At the hybrid DFT (HSE06) level, Ir (-0.75% [111] uniaxial strain) shows a near-Fermi-level density of states (DOS, window half-width ≈ 0.2 eV) of 0.712 states/eV per atom and an average vF of 9.627 10⁵ m/s.
According to r²SCAN+D3(BJ), Lu4STe5 [Pm, monoclinic] (remark: doubtful: it includes the strain energy of another functional's geometry) has an energy relative to the composition-weighted average of Lu2Te3 and Lu2S3 in their P21/m forms of 8.674 meV atom⁻¹.
According to MS0, BaOTeZn [P6_3mc, hexagonal] has an orientationally averaged effective hole mass (harmonic average) of 0.341 mₑ.
According to PET-OMAD-S+D3(BJ) (machine-learned potential), wurtzite MgTe (biaxially strained by -0.75% in the (0001) plane) has an energy difference ΔE with respect to the unstrained lattice of 0.637 meV atom⁻¹ and an average in-plane stress (σxx + σyy)/2 (tensile > 0) of -0.436 GPa.
According to hybrid DFT (HSE06), Co3GeIn2 [Cmmm, orthorhombic] has a ΔEf of 0.32 eV per atom.
According to DFT (PBEsol), CuGe2Sr [R-3m, rhombohedral] has a calculated bandgap energy of 0.00 eV.
According to DFT (PBEsol), Ga2SSe2 [Imm2, orthorhombic] (biaxially strained by -1% in the (001) plane) has an atomic volume of 23.2 Å3/atom.
At the DFT (r2SCAN) level, Bi2Se2Te [Immm] shows a crystallographic density Dx of 6.737 g/cc, a ⟨dNN⟩ of 2.968 Å, an a-axis lattice constant of 4.297 Å, a cell length b of 5.845 Å, a c of 13.81 Å and a mean Bi-site bond distance (CN = 6) of 3.000 Å. Experiment gives Bi2Se2Te (tetradymite structure, R-3m) a density of 7.94 g/cm³ (from X-ray cell).